Calculated properties

crystal & space group & case & functional & remark & result \\
\hline
In₄Al₂P₅Sb & P1, No. 1 & phosphorus-site silicon (Si(P)) (site 5 of 5), 1 out of 10 & MS0 & doubtful: the k-mesh, or the interpolation on it, may be too coarse & total spin moment per cell 0.333 μ_B; max. atomic spin moment ms 0.051 μ_B \\
MnAu4Al2 & I4/mmm & neutral Al vacancy, 28-atom cell & HSE12s & doubtful & total spin moment per cell 0.101 μ_B \\
Mg₆VFeO₈ & P4/mmm, No. 123 & neutral magnesium vacancy (Vac(Mg)) (site 3 of 3), 32-atom host supercell & HSE06 hybrid DFT & - & total spin moment per cell 12 μ_B; max. atomic spin moment ms 3.671 μ_B \\
KICl2 & R-3m & neutral H interstitial, 28-atom cell & TASK & - & total spin moment per cell 1 μ_B; max. atomic spin moment ms 0.459 μ_B \\
CaAlB₃O₇ & Cmme, No. 67 & neutral boron vacancy (V(B)) (site 1 of 2), 48-atom host supercell & MGGAC & - & total spin moment per cell 2.99 μ_B; max. atomic spin moment ms 0.566 μ_B \\
ordered Mg₀.₈₇₅Zn₀.₁₂₅O & P4/mmm, No. 123 & magnesium-site silver (Ag(Mg)) (site 4 of 4), 1 out of 28 & DFT (PBEsol) & - & total spin moment per cell 1 μ_B; max. atomic spin moment ms 0.382 μ_B \\
In3Ga5N8 & Cm & neutral Ga vacancy (site 3 of 3), 32-atom cell & r2SCAN+rVV10 & - & total spin moment per cell 3 μ_B; max. atomic spin moment ms 0.648 μ_B \\
AgCuHgSiS4 & I-4 & Sb substituting for S, 1 in 16 & DFT (PBEsol) & doubtful & total spin moment per cell 0.333 μ_B; max. atomic spin moment ms 0.057 μ_B \\